When a 5-layer stack of BN in Ab Bc Ca Bc Ab stacking (bottom-up stacking notation, uppercase anions) is calculated with rev-vdW-DF2 (remark: not checked against measurements), the spacing between the facing atomic planes of layers 1 and 2 (from the bottom) is 3.272 Å, the spacing between the facing atomic planes of layers 2 and 3 (from the bottom) is 3.261 Å, the spacing between the facing atomic planes of layers 3 and 4 (from the bottom) is 3.261 Å and the spacing between the facing atomic planes of layers 4 and 5 (from the bottom) is 3.272 Å.
When AbA-BcB-AbA-BaB-AcA-stacked 5-layer WS2 (bottom-up stacking notation, uppercase anions) is calculated with rev-vdW-DF2 (remark: not checked against measurements), the spacing between the facing atomic planes of layers 1 and 2 (from the bottom) is 3.051 Å, the spacing between the facing atomic planes of layers 2 and 3 (from the bottom) is 3.050 Å, the spacing between the facing atomic planes of layers 3 and 4 (from the bottom) is 3.056 Å and the spacing between the facing atomic planes of layers 4 and 5 (from the bottom) is 3.051 Å.
We ran optB86b-vdW on few-layer WSe2 (N = 4, stacking order AbA BcB AbA BcB) (bottom-up stacking notation, uppercase anions) (remark: not checked against measurements) and found that its spacing between the facing atomic planes of layers 1 and 2 (from the bottom) is 3.198 Å, its spacing between the facing atomic planes of layers 2 and 3 (from the bottom) is 3.199 Å and its spacing between the facing atomic planes of layers 3 and 4 (from the bottom) is 3.200 Å.